Compound; Space group; Theory; Result
S₂Ti₉; I4₁/amd, tetragonal; r2SCAN; "mean Bader charge (Ti) 0.42 e; mean Bader charge (S) -1.91 e"
RhTa₅W₄; P4/mmm, tetragonal; r2SCAN; "mean Bader charge (Ta) 0.82 e; mean Bader charge (W) -0.71 e; mean Bader charge (Rh) -1.27 e"
C12H8FN2O2V; P-1; r2SCAN+rVV10; "mean Bader charge (N) -1.34 e; mean Bader charge (H) 0.11 e; mean Bader charge (V) 2.27 e; mean Bader charge (C) 0.17 e; mean Bader charge (O) -0.91 e; mean Bader charge (F) -0.69 e"
Ag₂BaO₃; Pmmn, orthorhombic; r2SCAN; "mean Bader charge (Ag) 0.84 e; mean Bader charge (Ba) 1.57 e; mean Bader charge (O) -1.09 e"
YRhSi2; Cmcm; r2SCAN; "mean Bader charge (Y) 1.74 e; mean Bader charge (Rh) -1.73 e; mean Bader charge (Si) 0.00 e"
BaMnN2; Cmce; r2SCAN; "mean Bader charge (Ba) 1.44 e; mean Bader charge (Mn) 1.40 e; mean Bader charge (N) -1.42 e"
SrAu5In2; Immm; r2SCAN; "mean Bader charge (Sr) 1.48 e; mean Bader charge (Au) -0.59 e; mean Bader charge (In) 0.72 e"
Hf3CuN; Cmcm; r2SCAN; "mean Bader charge (Hf) 1.29 e; mean Bader charge (Cu) -1.86 e; mean Bader charge (N) -2.02 e"
Au₁₁LaZn; C2/m, monoclinic; r2SCAN; "mean Bader charge (La) 1.82 e; mean Bader charge (Au) -0.23 e; mean Bader charge (Zn) 0.66 e"
CoMg₂Zn; Imm2, orthorhombic; r2SCAN; "mean Bader charge (Mg) 1.51 e; mean Bader charge (Co) -1.70 e; mean Bader charge (Zn) -1.32 e"
Au₃MnZn₅; P6₃/mcm, hexagonal; r2SCAN; "mean Bader charge (Mn) 0.74 e; mean Bader charge (Au) -0.95 e; mean Bader charge (Zn) 0.42 e"
C₁₀H₁₀ClNO₄; P2₁/m, monoclinic; r2SCAN+rVV10; "mean Bader charge (C) 0.36 e; mean Bader charge (H) 0.28 e; mean Bader charge (O) -1.25 e; mean Bader charge (N) -1.20 e; mean Bader charge (Cl) -0.24 e"